Computed values

PBEsol predicts that ordered Hg<sub>0.4</sub>Zn<sub>0.6</sub>Se<sub>0.4</sub>S<sub>0.4</sub>Te<sub>0.2</sub> (#6) has an enthalpy of mixing ΔH<sub>mix</sub> from the R3m end members Hg<sub>2</sub>Zn<sub>3</sub>Se<sub>4</sub>Te and Hg<sub>2</sub>Zn<sub>3</sub>S<sub>4</sub>Te of 3.416 meV/atom. PBEsol gives ordered Hg<sub>0.4</sub>Zn<sub>0.6</sub>Se<sub>0.6</sub>S<sub>0.2</sub>Te<sub>0.2</sub> (#6) an enthalpy of mixing ΔH<sub>mix</sub> from the R3m end members Hg<sub>2</sub>Zn<sub>3</sub>Se<sub>4</sub>Te and Hg<sub>2</sub>Zn<sub>3</sub>S<sub>4</sub>Te of 2.140 meV/atom.